DFT results

| Formula | Space group | System | Functional | Remark | Result | expt. |
|---|---|---|---|---|---|---|
| C₆H₁₂N₃OP | R3m, rhombohedral | at a pressure of 4 GPa | rVV10 | - | electron effective mass 0.95 m_e | - |
| Zr₂MoGe₂ | P4/mbm, tetragonal | - | revTPSS | doubtful: the k-mesh, or the interpolation on it, may be too coarse | density of states within about 0.2 eV of the Fermi level 0.275 states/eV per atom | - |
| ordered PbSe₀.₅S₀.₅ | P4/mmm, tetragonal | (001)-plane biaxial strain: -0.75% | DFT-r2SCAN | - | energy relative to the unstrained cell 1.504 meV/atom; mean in-plane stress, positive in tension -1.120 GPa | - |
| IrTeF | P3m1 | - | DFT (LDA) | doubtful: it relaxed to a cell whose proportions differ from the given one's by over 8%; without LO-TO splitting | highest zone-center phonon 272 cm-1 | - |
| NaInO2 | R-3m | - | DFT-PBEsol | - | volume 12.5 Å³/atom | - |
| hexagonal close-packed magnesium metal | - | (0001)-plane biaxial strain: +3% | DFT-r2SCAN | - | density of states within about 0.2 eV of the Fermi level 0.364 states/eV per atom; mean Fermi velocity 10.22 10⁵ m/s | - |
| Ba₂CoNiN₂ | Pmmm, orthorhombic | - | PET-OMat-S (machine-learned potential) | - | formation energy -0.39 eV/atom | - |
| KHCl₂ | P2₁/m, monoclinic | - | rev-vdW-DF2 | - | density 1.825 g/cm³; mean distance to the nearest neighbour 1.930 Å; lattice constant a 4.620 Å; lattice constant b 4.329 Å; lattice constant c 10.19 Å; β of the conventional cell 97.69 ° | - |
| ordered Y₂Se₀.₅Te₂.₅ | C2/m, monoclinic | at the lattice parameters of Y₄STe₅ | DFT-PBEsol | - | bulk modulus 39 GPa | - |
| Ba₂FePbS₆ | P4/mmm, tetragonal | - | mBEEF | - | density of states within about 0.2 eV of the Fermi level 0.501 states/eV per atom; spin polarisation near the Fermi level -28.56 %; largest spin moment on one atom 3.050 μB | - |
| Sr₂Ca₂AsBiO | I4mm, tetragonal | - | DFT-r2SCAN | - | formation energy -1.88 eV/atom | - |
| MgLuCu₂ | Fm3̄m, cubic | - | DFT-HSE06 | - | volume 17.9 Å³/atom | - |
| PbSi4C4Sn | Cm | - | DFT-PBEsol | - | density of states within about 0.2 eV of the Fermi level 0.156 states/eV per atom | - |
| MgTl₂SiTeSe₃ | Cm, monoclinic | - | DFT-HSE06 | - | onset of strong absorption (10 per μm) 2.498 eV; reflectance at 589 nm 31.86 %; refractive index at 589 nm 3.581; extinction coefficient at 589 nm 0.189; refractive index at 193 nm 1.719; extinction coefficient at 193 nm 2.357 | - |
| CFN | Imm2, orthorhombic | at a pressure of 3 GPa | HSE06+D3 | - | volume 13.5 Å³/atom | - |
| Mg2TiCd | P4/mmm | - | DFT-r2SCAN | - | bulk modulus 67 GPa | - |
| Ce₂Rh₃Al | R3̄m, rhombohedral | at the lattice parameters of La₂Rh₃Al | PBEsol+SOC | - | density of states within about 0.2 eV of the Fermi level 1.791 states/eV per atom; largest spin moment on one atom 0.318 μB; largest orbital moment on one atom, in size 0.134 μB | - |
| BeCu₂SnSe₄ | Ama2, orthorhombic | - | DFT-PBEsol | doubtful: it relaxed to a cell whose proportions differ from the given one's by over 8% | formation energy -0.32 eV/atom | - |
| aluminium nitride (AlN) | F4̄3m, cubic | at a pressure of 3 GPa | DD-PBE0 | - | calculated band gap 5.04 eV | AlN (zincblende, F-43m) at ambient pressure: band gap 5.34 eV |
| ordered Sc₄Au₃In₀.₅Ga₀.₅ | C2/m, monoclinic | - | DFT-PBEsol | - | formation energy -0.76 eV/atom | - |
| Sc₄AuAg₂Cd | R3̄m, rhombohedral | uniaxial strain ε = +3% along [0001] | DFT-PBEsol | - | density of states within about 0.2 eV of the Fermi level 0.904 states/eV per atom; energy relative to the unstrained cell 7.202 meV/atom; uniaxial stress, positive in tension 3.673 GPa | - |
| Pt5Ni7 | C222 | - | MEAM (force field) | - | shear modulus (Hill average) 75.92 GPa; Young's modulus (Hill average) 204.8 GPa; energy relative to the P2 structure 16.35 meV/atom; Poisson's ratio (Hill average) 0.349; longitudinal speed of sound in a polycrystal 4.677 km/s; transverse speed of sound in a polycrystal 2.252 km/s | - |
| PbLi₄P₂ | Cmmm, orthorhombic | - | vdW-DF3-opt1 | - | calculated band gap 0.00 eV | - |
| ordered Hf₀.₅Zr₀.₅N | P6̄m2, hexagonal | - | PBEsol+SOC | doubtful: it includes the strain energy of another functional's geometry | formation energy -1.86 eV/atom | - |